| Compound | System | Functional | Remark | Result |
|---|---|---|---|---|
| the gas-phase reaction GeMe4 + HF → GeMe3F + CH4 | - | ωB97M(2)//PBE0-D3(BJ) | - | reaction enthalpy at 298 K -97.9 kJ/mol |
| gas-phase reaction RuO4 + SiH(OSiH3)3 → RuO2(OSi(OSiH3)3)(OH) | second reactant: a molecular model of a hydride; surface modeled: silica | PBE0-D3(BJ)//ωB97X-D3(BJ) | not checked against measurements | reaction enthalpy at 298 K -345.0 kJ/mol |
| the gas-phase reaction SiCl3(CH2CH2CH3) + Si(NH2)4 → Si(NH2)3(NHSiCl2(CH2CH2CH3)) + HCl | second reactant: a molecular model of an amino group; surface modeled: silicon nitride | ωB97M-V//ωB97X-D3(BJ) | not checked against measurements | reaction enthalpy at 298 K 3.3 kJ/mol; Gibbs energy of reaction at 100 °C and 1 bar 13.3 kJ/mol; Gibbs energy of reaction at 200 °C and 1 bar 16.7 kJ/mol; Gibbs energy of reaction at 300 °C and 1 bar 20.2 kJ/mol; Gibbs energy of reaction at 400 °C and 1 bar 23.6 kJ/mol |
| gas-phase protolysis SiH3N(CH3)2 + N2H4 → SiH2(N(CH3)2)(NHNH2) + H2 | - | CCSD(T)//ωB97X-D3(BJ) | - | reaction enthalpy at 298 K -58.5 kJ/mol |
| the gas-phase reaction Si(CH3)3(N(CH3)2) + SiH3OH → Si(CH3)3(OSiH3) + HN(CH3)2 | second reactant: a molecular model of a lone silanol, in its smallest model; surface modeled: silica | CCSD(T)//ωB97X-D3(BJ) | not checked against measurements | reaction enthalpy at 298 K -67.5 kJ/mol |
| gas-phase oxidative-addition pathway from Rh(CH2CHCH2)(CO) + Si2H6 to Rh(CH2CHCH2)(SiH3)2(CO) | - | r²SCAN-D4//ωB97X-D3(BJ) | the same calculation in ωB97M-V missed its lab check on transition metals' reaction enthalpies; the bond is only partly broken in the product | reaction enthalpy at 298 K -189.4 kJ/mol |
| gas-phase oxidative addition IrCp(CO) + H2 → IrH2Cp(CO) | - | r²SCAN-D4//ωB97X-D3(BJ) | the same calculation in ωB97M-V missed its lab check on transition metals' reaction enthalpies; strong spin-orbit coupling is left out | reaction enthalpy at 298 K -240.6 kJ/mol |
| gas-phase abstraction pathway from AlF3 + SiCl3 to AlF2 + SiCl3F | - | r²SCAN-D4//ωB97X-D3(BJ) | - | reaction enthalpy at 298 K 4.0 kJ/mol |
| gas-phase reaction Si(CH3)3(OCH3) + Si(O)(OSiH3)3 → Si(CH3)3(OCH2) + Si(OH)(OSiH3)3 | second reactant: a molecular model of a non-bridging oxygen, which is an Si-O radical; surface modeled: silica | PBE0-D3(BJ)//ωB97X-D3(BJ) | not checked against measurements | reaction enthalpy at 298 K -109.7 kJ/mol |
| gas-phase abstraction Ir(acac)(cod) + OH → Ir(CH3C(O)CHC(CH2)O)(cod) + H2O | acac: acetylacetonate, cod: 1,5-cyclooctadiene | r²SCAN-D4//ωB97X-D3(BJ) | the same calculation in ωB97M-V missed its lab check on transition metals' reaction enthalpies | reaction enthalpy at 298 K -108.7 kJ/mol |
| gas-phase reaction AlH2(NHtBu) → AlH + tBuNH2 | - | r²SCAN-D4//PBE0-D3(BJ) | not checked against measurements | reaction enthalpy at 298 K 233.6 kJ/mol |
| the gas-phase reaction AsEt3 → AsHEt2 + C2H4 | - | ωB97M(2)//PBE0-D3(BJ) | not checked against measurements | reaction enthalpy at 298 K 112.7 kJ/mol |
| the gas-phase reaction GeCl3(OiPr) → GeCl3(OH) + propene | - | CCSD(T)//PBE0-D3(BJ) | not checked against measurements | reaction enthalpy at 298 K 66.3 kJ/mol |
| gas-phase ligand exchange Ir(MeCp)(chd) + AlCl3 → Ir(chd)Cl + Al(MeCp)Cl2 | chd: 1,3-cyclohexadiene | PW6B95-D3(BJ)//ωB97X-D3(BJ) | not checked against measurements | reaction enthalpy at 298 K 139.4 kJ/mol |
| gas-phase formation of MoO2ClF and Al(CH3)2F from MoO2F2 and Al(CH3)2Cl via ligand exchange | - | ωB97M-V//ωB97X-D3(BJ) | not checked against measurements | reaction enthalpy at 298 K -20.7 kJ/mol; Gibbs energy of reaction at 100 °C and 1 bar -23.9 kJ/mol; Gibbs energy of reaction at 200 °C and 1 bar -24.7 kJ/mol; Gibbs energy of reaction at 300 °C and 1 bar -25.6 kJ/mol; Gibbs energy of reaction at 400 °C and 1 bar -26.4 kJ/mol |
| gas-phase reaction Ge(NEt2)4 + NH3 → Ge(NH2)(NEt2)3 + HNEt2 | - | r²SCAN-D4//PBE0-D3(BJ) | not checked against measurements | reaction enthalpy at 298 K -4.8 kJ/mol |
| gas-phase reaction GaH2(OiPr) → GaH2(OH) + propene | - | ωB97M(2)//PBE0-D3(BJ) | not checked against measurements | reaction enthalpy at 298 K 61.2 kJ/mol |
| the gas-phase reaction Si(CH3)3(N(C(CH3)(NCH3))(CH3)) → HMe-amd + Si(CH2)(CH3)2 | HMe-amd: N,N'-dimethylacetamidine | optB88-vdW//PBE0-D3(BJ) | not checked against measurements | reaction enthalpy at 298 K 249.5 kJ/mol |
| the gas-phase reaction Si(CH3)3(N(CH3)2) + SiH(OSiH3)3 → SiH(CH3)3 + Si(OSiH3)3(N(CH3)2) | second reactant: a molecular model of a hydride; surface modeled: silica | ωB97M-V//ωB97X-D3(BJ) | not checked against measurements | reaction enthalpy at 298 K -19.9 kJ/mol; Gibbs energy of reaction at 100 °C and 1 bar -19.8 kJ/mol; Gibbs energy of reaction at 200 °C and 1 bar -19.6 kJ/mol; Gibbs energy of reaction at 300 °C and 1 bar -19.4 kJ/mol; Gibbs energy of reaction at 400 °C and 1 bar -19.2 kJ/mol |
| gas-phase reaction Ir(acac)(CO)2 + H2 → IrH(CO)2 + Hacac | acac: acetylacetonato | r²SCAN-D4//PBE0-D3(BJ) | not checked against measurements | reaction enthalpy at 298 K 191.2 kJ/mol |
| gas-phase oxidative addition Ir(MeCp) + SiH4 → IrH(MeCp)(SiH3) | - | r²SCAN-D4//ωB97X-D3(BJ) | the same calculation in ωB97M-V missed its lab check on transition metals' reaction enthalpies; strong spin-orbit coupling is left out | reaction enthalpy at 298 K -307.7 kJ/mol |
| gas-phase abstraction pathway from HfI4 + SiH3 to HfI3 + SiH3I | - | ωB97M-V//ωB97X-D3(BJ) | this method missed its lab check on transition metals' reaction enthalpies; strong spin-orbit coupling is left out | reaction enthalpy at 298 K 28.8 kJ/mol; Gibbs energy of reaction at 100 °C and 1 bar 19.5 kJ/mol; Gibbs energy of reaction at 200 °C and 1 bar 16.5 kJ/mol; Gibbs energy of reaction at 300 °C and 1 bar 13.4 kJ/mol; Gibbs energy of reaction at 400 °C and 1 bar 10.2 kJ/mol |
| the gas-phase reaction Co(Me-amd)2 → Co + CH3NC(CH3)N(CH3)N(CH3)C(CH3)NCH3 | Me-amd: N,N'-dimethylacetamidinate | ωB97M-V//PBE0-D3(BJ) | not checked against measurements; a ground state's spin is unsure | reaction enthalpy at 298 K 419.1 kJ/mol |
| gas-phase reaction HfCp(OtBu)3 → HfCp(OH)(OtBu)2 + Me2C=CH2 | - | r²SCAN-D4//PBE0-D3(BJ) | not checked against measurements | reaction enthalpy at 298 K 74.0 kJ/mol |